DFT results

When tetragonal Ta3Au2 (I4/mmm) is calculated with WC, the density of states within about 0.2 eV of the Fermi level is 0.607 states/eV per atom. When tetragonal Nb2RuMo2 (I4/mmm) is calculated with HSE06, the density of states within about 0.2 eV of the Fermi level is 0.511 states/eV per atom. When tetragonal FeIr2Rh (I-4m2) is calculated with HISS, the density of states within about 0.2 eV of the Fermi level is 0.403 states/eV per atom, the spin polarisation near the Fermi level is 7.34 % and the largest spin moment on one atom is 3.677 μB. We ran LDA on orthorhombic ZrNb2C (Cmmm) and found that its density of states within about 0.2 eV of the Fermi level is 0.643 states/eV per atom and its mean Fermi velocity is 3.094 10⁵ m/s. We ran WC on hexagonal NbAuB (P-62m) and found that its density of states within about 0.2 eV of the Fermi level is 0.711 states/eV per atom. We ran HISS on FePt3B2 (Fmm2) (on the lattice of FeNi3B2) and found that its density of states within about 0.2 eV of the Fermi level is 0.248 states/eV per atom, its spin polarisation near the Fermi level is 0.60 % and its largest spin moment on one atom is 2.581 μB. We ran HSE06 on CaMg2Cu4 (I4/mmm) and found that its density of states within about 0.2 eV of the Fermi level is 0.243 states/eV per atom. We ran mBEEF on trigonal SnSi6C (P3m1) and found that its density of states within about 0.2 eV of the Fermi level is 0.119 states/eV per atom. When Y3Au2In (P4/mmm) (-1% biaxial strain in the (100) plane) is calculated with r2SCAN+SOC, the density of states within about 0.2 eV of the Fermi level is 0.555 states/eV per atom, the energy relative to the unstrained cell is 1.757 meV/atom and the mean in-plane stress, positive in tension is -1.125 GPa. When tetragonal VCr2 (I4/mmm) is calculated with revTPSS, the density of states within about 0.2 eV of the Fermi level is 0.495 states/eV per atom and the mean Fermi velocity is 5.563 10⁵ m/s. We ran PBEsol on Au3InSb2 (I4/mmm) (+1.8% shear strain between [100] and [001]) and found that its density of states within about 0.2 eV of the Fermi level is 0.425 states/eV per atom, its energy relative to the unstrained cell is 0.078 meV/atom and its shear stress is 0.083 GPa. When tetragonal Mn2FeZn (P4/mmm) is calculated with PBEsol+SOC, the density of states within about 0.2 eV of the Fermi level is 0.900 states/eV per atom, the largest spin moment on one atom is 2.364 μB and the largest orbital moment on one atom, in size is 0.014 μB.